Q: What does PBE+D3(BJ) give for Zn2CdGa2GeO8 in Cm (remark: doubtful: it includes the strain energy of another functional's geometry)?
A: The E_mix (ref. Cd3Ga2GeO8 and Zn3Ga2GeO8, both Cm) is 19.42 meV/atom.